Simulation summary

Compound, Symmetry, Method, Result
CsKEu2Bi2, "P4mm, No. 99", r2SCAN+rVV10, quadrupole coupling size (K) 0.557 MHz; highest NQR line (K) 0.278 MHz; field gradient Vzz (Eu) 4.53 ×10²¹ V/m²; field gradient's asymmetry (Eu) 0.06; quadrupole coupling size (Eu) 99.0 MHz; highest NQR line (Eu) 29.7 MHz
DyCrO4, "I4122, No. 98", r2SCAN+U, quadrupole coupling size (O) 2.63 MHz; highest NQR line (O) 0.700 MHz
La2ScRh3As4, "P-4m2, No. 115", r2SCAN, quadrupole coupling size (Sc) 7.67 MHz; highest NQR line (Sc) 1.64 MHz
Li2EuHfF8, "I-4, No. 82", r2SCAN, quadrupole coupling size (Hf) 72.2 MHz; highest NQR line (Hf) 15.5 MHz
KLuGeS3, "P21/m, No. 11", r2SCAN+rVV10, quadrupole coupling size (Lu) 162 MHz; highest NQR line (Lu) 32.4 MHz; field gradient Vzz (Ge) -9.15 ×10²¹ V/m²; field gradient's asymmetry (Ge) 0.23; quadrupole coupling size (Ge) 43.4 MHz; highest NQR line (Ge) 7.20 MHz
PdAu6Zn2, "C2/m, No. 12", r2SCAN, quadrupole coupling size (Zn) 4.47 MHz; highest NQR line (Zn) 1.27 MHz
Ca2HfTiAs4, "P2/m, No. 10", r2SCAN, quadrupole coupling size (Ti) 7.48 MHz; highest NQR line (Ti) 1.60 MHz
K2Na2Sm4Ta2O13, "C2/c, No. 15", r2SCAN, quadrupole coupling size (Na) 1.64 MHz; highest NQR line (Na) 0.823 MHz; field gradient Vzz (Ta) 22.2 ×10²¹ V/m²; field gradient's asymmetry (Ta) 0.88; quadrupole coupling size (Ta) 1698 MHz; highest NQR line (Ta) 334 MHz
MgRuPtSn, Pmmm, r2SCAN, quadrupole coupling size (Ru) 51.3 MHz; highest NQR line (Ru) 14.3 MHz; field gradient Vzz (Sn) -12.5 ×10²¹ V/m²; field gradient's asymmetry (Sn) 0.30
NaLiCdTe2, P3m1, r2SCAN+rVV10, quadrupole coupling size (Li) 0.078 MHz; highest NQR line (Li) 0.039 MHz; field gradient Vzz (Cd) -4.22 ×10²¹ V/m²; field gradient's asymmetry (Cd) 0.00
NbCuGaAl, "Pmmm, No. 47", r2SCAN, quadrupole coupling size (Cu) 24.7 MHz; highest NQR line (Cu) 12.5 MHz; field gradient Vzz (Ga) 8.73 ×10²¹ V/m²; field gradient's asymmetry (Ga) 0.19; quadrupole coupling size (Ga) 36.1 MHz; highest NQR line (Ga) 18.2 MHz
Bi2Ge3O9, "P63/m, No. 176", r2SCAN, quadrupole coupling size (Ge) 32.5 MHz; highest NQR line (Ge) 5.25 MHz
La2Pt3GaGe4, "P-4m2, No. 115", r2SCAN, quadrupole coupling size (Ga) 31.6 MHz; highest NQR line (Ga) 15.8 MHz
Sr2ZnO2BrCl, "I4mm, No. 107", r2SCAN, quadrupole coupling size (O) 3.60 MHz; highest NQR line (O) 1.03 MHz; field gradient Vzz (Br) 3.36 ×10²¹ V/m²; field gradient's asymmetry (Br) 0.00; quadrupole coupling size (Br) 25.1 MHz; highest NQR line (Br) 12.5 MHz
Ta2Cr3Cu, "P63/mmc, No. 194", r2SCAN, quadrupole coupling size (Cr) 7.18 MHz; highest NQR line (Cr) 3.73 MHz; field gradient Vzz (Cu) 0.46 ×10²¹ V/m²; field gradient's asymmetry (Cu) 0.04; quadrupole coupling size (Cu) 2.43 MHz; highest NQR line (Cu) 1.22 MHz
Zr4IrZn, "I422, No. 97", r2SCAN, quadrupole coupling size (Zn) 0.189 MHz; highest NQR line (Zn) 0.057 MHz
Rb2Ni3S4, "Fmmm, No. 69", r2SCAN, quadrupole coupling size (S) 3.56 MHz; highest NQR line (S) 1.79 MHz
Tl2AgInBr6, "P21/c, No. 14", r2SCAN+rVV10, quadrupole coupling size (In) 23.3 MHz; highest NQR line (In) 3.79 MHz
Ti2MoSi6, "C222, No. 21", r2SCAN, quadrupole coupling size (Mo) 1.24 MHz; highest NQR line (Mo) 0.371 MHz
TiPtGa2, "Cmcm, No. 63", r2SCAN, quadrupole coupling size (Ga) 10.8 MHz; highest NQR line (Ga) 5.83 MHz
NaGaH4, "Cmcm, No. 63", r2SCAN, quadrupole coupling size (Ga) 5.99 MHz; highest NQR line (Ga) 3.29 MHz
Zr2SbAs, "R3m, No. 160", r2SCAN, quadrupole coupling size (As) 19.8 MHz; highest NQR line (As) 9.91 MHz
C17H13BF2N2O, P-1, r2SCAN+rVV10, quadrupole coupling size (O) 8.45 MHz; highest NQR line (O) 2.52 MHz
Cs2GdScSe4, "P-3m1, No. 164", r2SCAN+rVV10, quadrupole coupling size (Gd) 32.0 MHz; highest NQR line (Gd) 16.0 MHz; field gradient Vzz (Sc) 0.91 ×10²¹ V/m²; field gradient's asymmetry (Sc) 0.00; quadrupole coupling size (Sc) 4.86 MHz; highest NQR line (Sc) 1.04 MHz
ZrInSn2, "P4/mmm, No. 123", r2SCAN, quadrupole coupling size (In) 383 MHz; highest NQR line (In) 63.8 MHz; field gradient Vzz (Sn) 10.2 ×10²¹ V/m²; field gradient's asymmetry (Sn) 0.00
LaHfRh, "P4/nmm, No. 129", r2SCAN, quadrupole coupling size (Hf) 1340 MHz; highest NQR line (Hf) 287 MHz; field gradient Vzz (Rh) 5.84 ×10²¹ V/m²; field gradient's asymmetry (Rh) 0.00
CaMg6ZnO8, "P4/mmm, No. 123", r2SCAN, quadrupole coupling size (Zn) 0.551 MHz; highest NQR line (Zn) 0.165 MHz
Gd2Mo2C3, "C2/m, No. 12", r2SCAN, quadrupole coupling size (Mo) 9.76 MHz; highest NQR line (Mo) 2.87 MHz
Nb8PdGe2Sb4, "I-42m, No. 121", r2SCAN, quadrupole coupling size (Pd) 14.2 MHz; highest NQR line (Pd) 4.25 MHz; field gradient Vzz (Ge) 10.0 ×10²¹ V/m²; field gradient's asymmetry (Ge) 0.17; quadrupole coupling size (Ge) 47.4 MHz; highest NQR line (Ge) 7.88 MHz
In(IO3)3, P63, r2SCAN, quadrupole coupling size (I) 922 MHz; highest NQR line (I) 273 MHz
CuC5O2N2H3Br, Pmc21, r2SCAN+rVV10, quadrupole coupling size (O) 6.54 MHz; highest NQR line (O) 1.79 MHz; field gradient Vzz (N) -6.27 ×10²¹ V/m²; field gradient's asymmetry (N) 0.18; quadrupole coupling size (N) 3.10 MHz; highest NQR line (N) 2.47 MHz
SrScGa4, P6/mmm, r2SCAN, quadrupole coupling size (Sc) 2.59 MHz; highest NQR line (Sc) 0.554 MHz; field gradient Vzz (Ga) 2.55 ×10²¹ V/m²; field gradient's asymmetry (Ga) 0.00; quadrupole coupling size (Ga) 10.5 MHz; highest NQR line (Ga) 5.27 MHz